First-principles data

monoclinic HfO2 [P21/c], Ti on Hf's site next to interstitial N, net spin 1 μB at charge -2 and 0 μB at charge -3, in a metastable form at charge -2 by r2SCAN meta-GGA (remark: one charge is never the lowest (negative U); the same atoms are lower as another defect; the host also self-traps holes; such barriers missed their lab check, and real ones can be far lower) → non-radiative hole-capture barrier by Marcus theory, starting from charge state -3 0.06 eV
WSi$_2$ (C11b), (103)[010] symmetric tilt GB, Ti on Si site, one segregated atom for every 1.00 nm² of boundary by DFT (PBEsol) (remark: not checked against measurements) → minimum segregation energy over all sites, relative to a substitutional site in bulk WSi$_2$ (negative if bound) -1.57 eV
a-In–Ga–Zn–O with cation ratio In:Ga:Zn = 1:1:4, O atom (bonded to 1 Ga and 3 Zn at 1.89 to 2.00 Å), melt-quench model no. 6, without defects by r2SCAN with semicore states (remark: such values missed their lab check; a learned potential made the glass) → oxygen-17 quadrupolar coupling C_Q -2.35 MHz
O-doped layered hexagonal Al$_{0.75}$Sc$_{0.25}$N, held flat, with O on 6.25% of anion sites and 2.08% of cation sites vacant for compensation, lattice-matched in plane to wurtzite (0001), biaxially strained by +2%, one SQS supercell (Al$_{35}$Sc$_{12}$N$_{45}$O$_3$) by DFT-LDA (remark: not checked against measurements) → lattice parameter a 3.267 Å, cell length c 4.311 Å
OH-terminated α-cristobalite SiO$_2$(101) bearing 4.9 single Si–OH groups per square nanometer, Sb atom (in C6H18SbSi2Sn; bonded to 2 Si and Sn) of the adsorbed product of the step O-SnCl* + Sb(SiMe3)3 → O-Sn(Sb(SiMe3)2)* + SiMe3Cl (earlier: SnCl2 binds at O-H and loses Cl as HCl), surface coverage 0.61 nm⁻² by r2SCAN ΔSCF on r2SCAN+rVV10 geometries (remark: its lab check passed, but had no case like this; its calibration, in a metal, may not carry over; the product may have lower forms) → binding energy E$_b$ of the antimony 3d5/2 level with respect to the vacuum level of the surface without adsorbates (calibrated to one measured line) 532.59 eV
adsorbate-free Co(0001), C atom (in C2H6Ga; bonded to 3 H and Ga; one of 2 alike) of the adsorbed product of the step GaMe3 → GaMe2* + Me*, surface coverage 1.19 nm⁻² by r2SCAN+rVV10 (remark: the product may have lower forms) → bond distance R(C–H) 1.09 Å, bond distance R(C–Ga) 1.98 Å, height h above the top non-H atom of the adsorbate-free slab 3.2 Å
a-Ga$_2$O$_3$, O atom (bonded to 3 Ga; 3.14 Å from the defect) at interstitial H (charge +1; as a hydroxyl; nearest metals Ga at 2.3 Å, Ga at 2.4 Å, Ga at 2.7 Å, Ga at 2.7 Å and Ga at 3.0 Å) by HSE06 on r2SCAN geometries (remark: such values missed their lab check; a learned potential made the glass) → oxygen-17 quadrupolar coupling C_Q 5.12 MHz
Mo2C [Pbcn], Pd on C's site, rich limits set by the pure elements or spontaneous vacancies, ignoring other compounds by r2SCAN meta-GGA (remark: not checked against measurements) → heat of solution of bulk palladium at the Mo-rich limit 4.91 eV, heat of solution of bulk palladium at the C-rich limit 5.42 eV
interstitial O near the interface of Al2O3 on GaN(0001), 5.4 Å into the GaN from interface 2, the N face, (000-1), of GaN against Al2O3, bonded to 4 Ga at charge +2, bonded to 2 Ga + 1 N at charge 0 by r2SCAN meta-GGA (remark: one site in one model; includes a wider rearrangement of the stack; the defect moves or rebonds away from this site; the same calculation in HSE06 missed its lab check) → (+2/+1) charge transition level above the VBM of GaN 0.87 eV, (+1/0) charge transition level above the VBM of GaN 1.16 eV
NH$_2$- and NH-covered beta-phase Si$_3$N$_4$(10$\bar{1}$0) (4.5 and 4.5 per nm², respectively), Si atom (bonded to 2 H and 2 Cl, and to 2 N of the surface) of intact adsorbed SiH2Cl2, surface coverage 0.76 nm⁻² by PBEsol ΔSCF on r2SCAN+rVV10 geometries (remark: its lab check passed, but had no case like this) → binding energy E$_b$ of the silicon 2p3/2 level with respect to the vacuum level of the surface without adsorbates (calibrated to one measured line) 105.23 eV, ΔE$_B$(Si 2p3/2) relative to the substrate line -0.22 eV
W (tungsten) [#223], A15 phase, pure shear stress on the (011) plane in the [100] direction by RPBE → shear component of the Cauchy stress at an imposed shear strain of 1.4% 1.37 GPa, shear component of the Cauchy stress at an imposed shear strain of 3.5% 3.43 GPa, shear component of the Cauchy stress at an imposed shear strain of 7% 6.82 GPa, shear component of the Cauchy stress at an imposed shear strain of 10.5% 10.1 GPa, shear component of the Cauchy stress at an imposed shear strain of 14% 13.2 GPa, shear component of the Cauchy stress at an imposed shear strain of 17.5% 16.0 GPa
ZnSnO$_3$ (amorphous), reaction Zn-O + H2O → Zn-OH + H-O of one molecule with one Zn-O bond, at a single typical bond 2.06 Å long, where the attacked zinc has 4 Zn–O bonds and the leaving oxygen has 3 O–Zn and 1 O–Sn bonds, the reacting one at 86°, 109° and 118° to the others by PBE0-D3(BJ) on r2SCAN+rVV10 geometries (remark: not checked against measurements; a learned potential made the glass; other bonds change too; the search is unsure in glasses with a metal) → ΔE(free molecule + empty glass → pre-reaction complex) 0.86 eV